Calculated properties

- tungsten on gallium's site with extra hydrogen near the interface of amorphous SiO₂ on amorphous InGaZnO₄, model 2, 2.5 Å into the a-InGaZnO₄ from interface 1: DFT (r2SCAN) (remark: one site in one model; includes a wider rearrangement of the stack; the passivant doesn't stay bonded at the defect; an unsure charge correction; its depth differs with its charge; not checked against measurements) Eb(H) referenced to H interstitial 5.0 Å inside a-InGaZnO₄, bound > 0, EF = EV of a-InGaZnO₄ 0.68 eV, binding energy versus interstitial H 5.0 Å into amorphous InGaZnO₄, positive if bound, n-type limit with EF at the a-InGaZnO₄ CBM 0.68 eV